{"formula": "In3Ga5O12", "sg": "Ia-3d", "xc": "r²SCAN + SOC", "valence spin splitting [meV]": 0.00, "valence spin splitting coefficient α [eV Å]": 0.00, "conduction spin splitting [meV]": 0.00, "conduction spin splitting coefficient α [eV Å]": 0.00}
{"formula": "CsKCd2F6", "sg": "P4/mmm", "xc": "r²SCAN + SOC", "valence spin splitting [meV]": 0.00, "valence spin splitting coefficient α [eV Å]": 0.00, "conduction spin splitting [meV]": 0.00, "conduction spin splitting coefficient α [eV Å]": 0.00}
{"formula": "WCoP2", "sg": "P63/mmc", "xc": "r²SCAN", "wavelength (dip in reflectance) [nm]": 520, "reflectance (dip in reflectance) [%]": 43}
{"formula": "HoB6O9(OH)3", "sg": "R3c", "xc": "r²SCAN", "nearest neighbours (H–O) [Å]": 0.98, "nearest neighbours (B–O) [Å]": 1.36, "nearest neighbours (Ho–O) [Å]": 2.32}
{"formula": "Be3Mn4Si3O12S", "sg": "P-43n", "measured": "density = 3.32 g/cm³ (helvite), bulk modulus = 111 GPa (helvite, single crystal, single-crystal compression)", "xc": "r²SCAN+U", "shear modulus [GPa]": 47.3, "Young's modulus [GPa]": 125, "Poisson ratio": 0.33, "density [g/cm³]": 3.23, "hydrostatic bulk modulus [GPa]": 121, "universal anisotropy index": 0.18}
{"formula": "V2IrB2", "sg": "Pnnm", "xc": "r²SCAN", "mean interband ε2 from 800 to 2500 nm": 57}
{"formula": "Mg5Au3", "sg": "I4/mcm", "xc": "r²SCAN", "mean Bader charge (Mg) [e]": 1.55, "mean Bader charge (Au) [e]": -2.58}
{"formula": "La5Gd3O12", "sg": "P1", "xc": "r²SCAN", "energy above hull [meV/atom]": 14, "cohesive energy [eV/atom]": 6.97, "density [g/cm³]": 6.49}